First-principles data

compound, symmetry, system, method, remark, result
Hf₂Si₃C₃Sn₂, R3m, on the lattice of Ge2Si3C3Sn2, DFT-LDA, -, mean distance to the nearest neighbour 2.129 Å; mean distance from the Hf site to its first shell of neighbours 2.671 Å
RuV₃O₈, Cmmm, "-1.5% uniaxial strain along [001], other dimensions held", DFT (PBE), doubtful, mean distance to the nearest neighbour 1.914 Å; shortest distance from O to its first shell of neighbours 1.902 Å; longest distance from O to its first shell of neighbours 1.998 Å
ordered ZrS₁.₈Se₀.₂, P3m1, on the lattice of Sn5S9Se, PBE+D3(BJ), -, mean distance to the nearest neighbour 2.575 Å; mean distance from the Zr site to its 6 nearest neighbours 2.580 Å
BiSbSTe2, Cm, "+1.6% biaxial strain in the (100) plane, other dimensions held", PBE+D3(BJ), -, mean distance to the nearest neighbour 2.930 Å; shortest distance from S to its first shell of neighbours 2.718 Å; longest distance from S to its first shell of neighbours 3.064 Å
ordered Ge₀.₇₅Si₀.₂₅, P3m1, +1.8% shear strain between [1-100] and [0001], DFT (PBEsol), -, mean distance to the nearest neighbour 2.421 Å; shortest distance from Ge to its first shell of neighbours 2.414 Å; longest distance from Ge to its first shell of neighbours 2.470 Å
ScBN2, C2/m, on the lattice of AlBN2, rVV10, -, mean distance to the nearest neighbour 1.584 Å; mean distance from the Sc site to its 3 nearest neighbours 2.036 Å
ordered Ba₀.₅Sr₀.₅TiO₃, Imm2, "+2.4% uniaxial strain along [100], other dimensions held", DFT (PBEsol), -, mean distance to the nearest neighbour 2.051 Å; shortest distance from Ti to its first shell of neighbours 1.870 Å; longest distance from Ti to its first shell of neighbours 2.140 Å
Cd₂ZnTe₃, P3m1, "-3.6% biaxial strain in the (0001) plane, other dimensions held", DFT (PBE), -, mean distance to the nearest neighbour 2.711 Å; shortest distance from Cd to its first shell of neighbours 2.775 Å; longest distance from Cd to its first shell of neighbours 2.801 Å
Ge₂SbScTe₅, P3m1, "+3.6% biaxial strain in the (0001) plane, other dimensions held", rVV10, -, mean distance to the nearest neighbour 3.007 Å; shortest distance from Te to its first shell of neighbours 2.957 Å; longest distance from Te to its first shell of neighbours 3.235 Å
PtNiGeSi, Pm, "+2% biaxial strain in the (100) plane, other dimensions held", DFT (PBEsol), -, mean distance to the nearest neighbour 2.380 Å; shortest distance from Pt to its first shell of neighbours 2.385 Å; longest distance from Pt to its first shell of neighbours 2.932 Å
TaNb₃V₂C₃, Cm, +6.75% shear strain between [001] and [010], DFT (PBEsol), -, mean distance to the nearest neighbour 2.077 Å; shortest distance from Nb to its first shell of neighbours 2.126 Å; longest distance from Nb to its first shell of neighbours 2.222 Å
WSe₂, -, nanosheet, DFT (PBEsol), -, mean distance to the nearest neighbour 2.525 Å; height between the outermost atoms 3.349 Å; lattice constant a 3.273 Å; mean distance from the Se site to its 3 nearest neighbours 2.525 Å
hexagonal LaCl₃, P6₃/m, "-2.4% biaxial strain in the (0001) plane, other dimensions held", DFT (PBEsol), -, mean distance to the nearest neighbour 2.879 Å; shortest distance from Cl to its first shell of neighbours 2.879 Å; longest distance from Cl to its first shell of neighbours 2.903 Å
TiSiO4, C2, "+1.5% biaxial strain in the (001) plane, other dimensions held", DFT (PBEsol), -, mean distance to the nearest neighbour 1.681 Å; shortest distance from Ti to its first shell of neighbours 1.816 Å; longest distance from Ti to its first shell of neighbours 1.820 Å
GeTiCSn, P3m1, on the lattice of GeSiCSn, DFT (PBEsol), -, mean distance to the nearest neighbour 2.139 Å; mean distance from the Ti site to its first shell of neighbours 1.963 Å
ordered W₀.₂₅Mo₀.₇₅O₃, Pm, "+4.5% biaxial strain in the (001) plane, other dimensions held", rev-vdW-DF2, -, mean distance to the nearest neighbour 1.790 Å; shortest distance from Mo to its first shell of neighbours 1.683 Å; longest distance from Mo to its first shell of neighbours 2.304 Å
NbAg, P4/mmm, on the lattice of NbRu, r2SCAN meta-GGA, -, mean distance to the nearest neighbour 2.743 Å; mean distance from the Ag site to its 14 nearest neighbours 2.923 Å
Fe₂Co₃Pt₃, Pmmm, on the lattice of Fe2Co3Au3, DFT (PBE), -, mean distance to the nearest neighbour 2.649 Å; mean distance from the Pt site to its 12 nearest neighbours 2.711 Å
Al₂O₃, C2/m, on the lattice of Ga2O3, DFT (PBEsol), -, mean distance to the nearest neighbour 1.846 Å; mean distance from the Al site to its first shell of neighbours 1.934 Å
ordered W₀.₅Mo₀.₅S₂, -, nanosheet, r2SCAN meta-GGA, -, mean distance to the nearest neighbour 2.414 Å; height between the outermost atoms 3.451 Å; lattice constant a 3.199 Å; lattice constant b 5.708 Å; mean distance from the S site to its 3 nearest neighbours 2.442 Å
InSe, -, "sheet, +1.6% uniaxial strain in its plane, at right angles to a shortest lattice vector, other dimensions held", DFT (PBE), -, mean distance to the nearest neighbour 2.689 Å; height between the outermost atoms 5.341 Å; shortest distance from Se to its first shell of neighbours 2.689 Å; longest distance from Se to its first shell of neighbours 2.697 Å
cubic NaAsF₆, Fm-3m, on the lattice of NaPF6, DFT (PBEsol), -, mean distance to the nearest neighbour 1.798 Å; mean distance from the As site to its 6 nearest neighbours 1.745 Å
MgZn₅O₆, Cm, "-3% uniaxial strain along [100], other dimensions held", DFT (PBEsol), -, mean distance to the nearest neighbour 1.951 Å; shortest distance from Zn to its first shell of neighbours 1.950 Å; longest distance from Zn to its first shell of neighbours 1.974 Å
ordered Hf₀.₅Zr₀.₅S₂, -, nanosheet, DFT (PBE), -, mean distance to the nearest neighbour 2.557 Å; height between the outermost atoms 2.896 Å; lattice constant a 3.667 Å; lattice constant b 6.352 Å; mean distance from the Zr site to its 6 nearest neighbours 2.573 Å